DFT results

At the rev-vdW-DF2//r2SCAN+rVV10 level, the removal of one surface atom as AuBr3(g) on initially bare Au(100), after adsorbing 8.9 Br per nm² (1.34 nm² cell) (remark: not checked against measurements; a rebuilt layer, which a real surface needn't reach; an upper bound) shows a removal energy of the most easily removed site found, with surface species providing any ligands of 2.03 eV.

At the r2SCAN+rVV10 level, the removal of one surface atom as H2O(g) on rearranged model of OH-containing a-SiO₂ with HCl adsorbed at an areal density of 1.4 nm⁻² (periodic surface cell, 1.45 nm² in area) (remark: not checked against measurements; a rebuilt layer, which a real surface needn't reach; an upper bound; one patch of a glass that a learned potential made) shows a removal energy of the most easily removed site found, with surface species providing any ligands of 0.90 eV.

At the rev-vdW-DF2//r2SCAN+rVV10 level, the removal of one surface atom as Ru(g) on H-covered Ru(0001) at a coverage of 5.3 H atoms/nm², starting from the clean surface (periodic surface cell, 0.76 nm² in area) (remark: not checked against measurements; an upper bound) shows a removal energy of the most easily removed site found, with surface species providing any ligands of 8.54 eV.

According to rev-vdW-DF2//r2SCAN+rVV10, the removal of one surface atom as AlF3(g) on initially bare AlN(10-10), after replacing 2.2 N per nm² by 3 F each (0.93 nm² cell) (remark: not checked against measurements; an upper bound) has a removal energy of the most easily removed site found, with surface species providing any ligands of 7.16 eV.

At the r2SCAN+rVV10 level, the removal of one surface atom as TiCl4(g) on initially bare TiN(111), ending in Ti, after replacing 6.5 N per nm² by 3 Cl each (periodic surface cell, 0.93 nm² in area) (remark: not checked against measurements; a rebuilt layer, which a real surface needn't reach; an upper bound; r2SCAN+rVV10's magnetism here may be an artefact; the slab may be too thin) shows a removal energy of the most easily removed site found, with surface species providing any ligands of 2.62 eV.

At the RPBE//r2SCAN+rVV10 level, the removal of one surface atom as GeBr4(g) on Si₀.₅Ge₀.₅(100)-(2×1) with one H on each dimer atom, after exchanging 6.5 H per nm² for Br (periodic surface cell, 1.23 nm² in area) (remark: not checked against measurements; an upper bound; one random arrangement of the alloy) shows a removal energy of the most easily removed site found, with surface species providing any ligands of 4.57 eV.

According to RPBE//r2SCAN+rVV10, the removal of one surface atom as AgCl(g) on Cl-covered Ag(100) at a coverage of 9.0 Cl atoms/nm², starting from the clean surface (periodic surface cell, 1.33 nm² in area) (remark: not checked against measurements; a rebuilt layer, which a real surface needn't reach; an upper bound) has a removal energy of the most easily removed site found, with surface species providing any ligands of 0.87 eV.

According to HSE06//r2SCAN+rVV10, the removal of one surface atom as NH3(g) on GaN(10-10) (initially clean) + 4.1 HF(ads) per nm² (periodic surface cell, 0.99 nm² in area) (remark: not checked against measurements; an upper bound) has a removal energy of the most easily removed site found, with surface species providing any ligands of 6.05 eV.

At the rev-vdW-DF2//r2SCAN+rVV10 level, the removal of one surface atom as InF(g) on InP(110) + 8.2 F/nm² (adsorbed on the bare surface) (periodic surface cell, 1.47 nm² in area) (remark: not checked against measurements; a rebuilt layer, which a real surface needn't reach; an upper bound) shows a removal energy of the most easily removed site found, with surface species providing any ligands of 2.94 eV.

According to RPBE//r2SCAN+rVV10, the removal of one surface atom as ZnF2(g) on surface obtained from fluorinated wurtzite ZnO(0001) (bridging F density 5.6 nm⁻²) by substituting 2 F per O at a density of 3.7 O nm⁻² (periodic surface cell, 1.08 nm² in area) (remark: not checked against measurements; an upper bound; the polar slab has an unscreened field) has a removal energy of the most easily removed site found, with surface species providing any ligands of 1.92 eV.

According to RPBE//r2SCAN+rVV10, the removal of one surface atom as GeCl4(g) on initially unpassivated, dimerized germanium (100) in the buckled p(2×2) structure, after adsorbing 4.7 chlorine atoms per nm² (periodic surface cell, 1.28 nm² in area) (remark: not checked against measurements; an upper bound) has a removal energy of the most easily removed site found, with surface species providing any ligands of 3.19 eV.

According to RPBE//r2SCAN+rVV10, the removal of one surface atom as GaCl3(g) on rearranged model of OH-containing a-InGaZnO₄ with HCl adsorbed at an areal density of 3.4 nm⁻² (periodic surface cell, 1.16 nm² in area) (remark: not checked against measurements; a rebuilt layer, which a real surface needn't reach; an upper bound; one patch of a glass that a learned potential made) has a removal energy of the most easily removed site found, with surface species providing any ligands of 1.39 eV.

At the r2SCAN+rVV10 level, the removal of one surface atom as Cu(g) on F-covered Cu(111) at a coverage of 9.1 F atoms/nm², starting from the clean surface (periodic surface cell, 0.66 nm² in area) (remark: not checked against measurements; an upper bound) shows a removal energy of the most easily removed site found, with surface species providing any ligands of 4.49 eV.

At the HSE06//r2SCAN+rVV10 level, the removal of one surface atom as SiCl4(g) on Si(111), with one H on each top Si atom, after adsorbing 3.5 HCl per nm² (1.15 nm² cell) (remark: not checked against measurements; a rebuilt layer, which a real surface needn't reach; an upper bound) shows a removal energy of the most easily removed site found, with surface species providing any ligands of 2.19 eV.

According to r2SCAN+rVV10, the removal of one surface atom as InBr3(g) on initially bare C-type (bixbyite) In₂O₃(111) after HBr adsorption to a surface coverage of 10.1 per square nanometer (periodic surface cell, 1.78 nm² in area) (remark: not checked against measurements; a rebuilt layer, which a real surface needn't reach; an upper bound) has a removal energy of the most easily removed site found, with surface species providing any ligands of 1.29 eV.

At the rev-vdW-DF2//r2SCAN+rVV10 level, the removal of one surface atom as ZrF4(g) on hydroxylated monoclinic ZrO2(-111), with 4.5 bridging OH per nm², after adsorbing 4.5 HF per nm² (1.33 nm² cell) (remark: not checked against measurements; a rebuilt layer, which a real surface needn't reach; an upper bound) shows a removal energy of the most easily removed site found, with surface species providing any ligands of 5.80 eV.

According to r2SCAN+rVV10, the removal of one surface atom as W(g) on initially bare W(110), after adsorbing 14.2 O per nm² (0.85 nm² cell) (remark: not checked against measurements; an upper bound) has a removal energy of the most easily removed site found, with surface species providing any ligands of 11.26 eV.

According to rev-vdW-DF2//r2SCAN+rVV10, the removal of one surface atom as LaF3(g) on restructured, hydroxylated h-La₂O₃(0001) surface bearing OH, after OH-to-F exchange at 10.0 sites per nm² (periodic surface cell, 1.20 nm² in area) (remark: not checked against measurements; a rebuilt layer, which a real surface needn't reach; an upper bound) has a removal energy of the most easily removed site found, with surface species providing any ligands of 5.53 eV.

At the HSE06//r2SCAN+rVV10 level, the removal of one surface atom as GaF3(g) on rearranged form of fluorinated β-Ga2O3(010), with terminal F and bridging F, after adsorbing 1.5 HF per nm² (1.37 nm² cell) (remark: not checked against measurements; a rebuilt layer, which a real surface needn't reach; an upper bound) shows a removal energy of the most easily removed site found, with surface species providing any ligands of 3.06 eV.

According to r2SCAN+rVV10, the removal of one surface atom as Ni(g) on NiAl(110) + 26.0 H/nm² (adsorbed on the bare surface) (periodic surface cell, 0.92 nm² in area) (remark: not checked against measurements; a rebuilt layer, which a real surface needn't reach; an upper bound) has a removal energy of the most easily removed site found, with surface species providing any ligands of 5.57 eV.

At the HSE06//r2SCAN+rVV10 level, the removal of one surface atom as CF(g) on originally adsorbate-free diamond(100) with rows of non-buckled dimers in 2×1 order, with 7.9 F nm⁻² added by adsorption (periodic surface cell, 1.01 nm² in area) (remark: not checked against measurements; an upper bound; r2SCAN+rVV10's magnetism here may be an artefact) shows a removal energy of the most easily removed site found, with surface species providing any ligands of 8.67 eV.

According to r2SCAN+rVV10, the removal of one surface atom as Al(g) on initially bare Al(100), after adsorbing 6.3 O per nm² (1.27 nm² cell) (remark: not checked against measurements; a rebuilt layer, which a real surface needn't reach; an upper bound) has a removal energy of the most easily removed site found, with surface species providing any ligands of 4.24 eV.

According to rev-vdW-DF2//r2SCAN+rVV10, the removal of one surface atom as H2O(g) on F-containing amorphous Al₂O₃ (restructured, HF uptake of 7.2 molecules nm⁻²) (periodic surface cell, 1.11 nm² in area) (remark: not checked against measurements; a rebuilt layer, which a real surface needn't reach; an upper bound; one patch of a glass that a learned potential made) has a removal energy of the most easily removed site found, with surface species providing any ligands of 1.13 eV.

At the RPBE//r2SCAN+rVV10 level, the removal of one surface atom as RuF5(g) on initially bare RuAl(110), after adsorbing 16.0 F per nm² (1.00 nm² cell) (remark: not checked against measurements; a rebuilt layer, which a real surface needn't reach; an upper bound; r2SCAN+rVV10's magnetism here may be an artefact) shows a removal energy of the most easily removed site found, with surface species providing any ligands of 10.09 eV.